Simulation summary

[r2SCAN+rVV10] rhombohedral SbI3 (R-3): shear modulus = 8 GPa, Young's modulus = 19 GPa
[hybrid DFT (HSE06)] tetragonal BeZn4S5 (I-4m2, no. 119): computed least direct gap = 3.81 eV
[DFT (r2SCAN)] tetragonal Al5Co4Fe (P4/mmm, no. 123): density = 6.15 g/cm³, cohesive energy = 4.62 eV/atom
[r2SCAN, at 300 K with vibrations] Mn3Co8Si5 (Pm-3m): volume at 300 K with vibrations by r2SCAN = 10.92 Å³ per atom
[DFT (r2SCAN)] hexagonal BCl3 (P63/m, no. 176): electronic permittivity by r2SCAN = 2.48
[DFT (r2SCAN)] Tm5In2Bi2 (Cmce) (remark: 4f moments left out; the magnetic order is undecided): largest atomic moment = 0.09 μB, magnetisation = 0.03 T, size of the spin polarisation at Fermi level = 12 %, lead of parallel spins over the best other order = 2 meV per magnetic atom
[r2SCAN+DMFT at 600 K] monoclinic Ta3HfN6 (P21/m, no. 11), double counting: following, bands: r2scan, kelvin: 600: magnetic ions' share of the states at the poorer edge of the gap by DMFT, taken as 0 if there is no gap or a wide band sets it = 0.00 %
[DFT (r2SCAN)] hexagonal NiTaP (P-62m, no. 189): volume = 13 Å³/atom
[hybrid DFT (HSE06)] elpasolite YNaRb2F6: computed least direct gap = 8.84 eV
[DFT (r2SCAN)] rhombohedral LaKTe2 (R-3m, no. 166): shear modulus = 16 GPa, Young's modulus = 40 GPa
[G0W0 with spin-orbit coupling] monoclinic SnGa2MgN4 (Pc, no. 7): computed band gap = 2.8 eV
[DFT (r2SCAN)] OsGa3 (P42/mnm): net magnetic moment = 0.0 μB/atom